Calculated properties

1. Hf3TiSi4 (Pm): HSE06 computed band gap 0.00 eV
2. CaCo$_{2}$Ga (Pmma): r²SCAN computed band gap 0.00 eV